DFT results

| Crystal | Symmetry | System | Method | Result |
|---|---|---|---|---|
| GeTe2S8O18F6 | P-1 | - | HSE06+D3 | atomic volume 16.4 Å³/atom |
| Cu3GeTa2NbO11 | C2/c | - | DFT (r2SCAN) | density 7.41 g/cc; energy above the convex hull of competing phases 39 meV/atom; atomization energy per atom 6.00 eV per atom |
| ScNiZnSn | F-43m | - | phonons alone in r2SCAN, at 300 K | electron λ_mfp (300 K, r2SCAN) 3.9 nm |
| MoCoGa | F-43m | - | DFT (r2SCAN) | formation energy from the elements -0.08 eV per atom |
| Ti2NiB2 | Cmmm | - | DFT (r2SCAN) | computed band gap 0.00 eV |
| Pt2HfO6 | Pmn2_1 | - | DFT (r2SCAN) | total magnetic moment per atom 0.00 μB/atom |
| Mg2Sc3AlS8 | R-3m | (02-21) surface plane | DFT (r2SCAN) | specific surface energy 0.73 J m-2 |
| YCu2ScTe4 | P2/m | - | r2SCAN+rVV10 | total magnetic moment per atom 0.00 μB/atom |
| Sc2MgTiB4N2 | P2/m | - | DFT (r2SCAN) | atomic volume 10.0 Å³/atom |
| NdRhTe | F-43m | - | r2SCAN+rVV10 | shear elastic modulus 45 GPa; tensile modulus 117 GPa |
| Sc2B2C | R-3m | spin-orbit: if heavy | DFT (r2SCAN) | ω_log (r2SCAN, with any SOC correction) 51.5 meV; clean-limit λL (r2SCAN, SOC-corrected where applicable) 66 nm; r2SCAN superconducting coherence length in the clean limit, including any spin-orbit correction 1024 nm; r2SCAN pairing gap variation over the Fermi surface, with spin-orbit correction if any 186 %; product λ⟨ω²⟩ of EPC constant and mean square phonon frequency in r2SCAN, with any SOC correction 1216 meV² |
| PtSe | P4_2/mmc | - | DFT (r2SCAN) | lattice thermal conductivity along the most conductive direction at 300 K (BTE, r2SCAN) 39.62 W m⁻¹ K⁻¹ |
| BaGa2Si2As2 | R-3m | - | hybrid DFT (HSE06) | computed band gap 0.14 eV |
| Ag2Ti2VO6(PO4) | P2_1 | - | r2SCAN+rVV10 | bulk modulus B 96 GPa |
| Hf3V4O16 | P-1 | - | r2SCAN+U | shear elastic modulus 48 GPa; tensile modulus 129 GPa |
| Co4Zn9 | I-43m | - | r2SCAN, Reuss's bound at 300 K | r2SCAN Reuss-averaged bulk modulus at 300 K 109.1 GPa |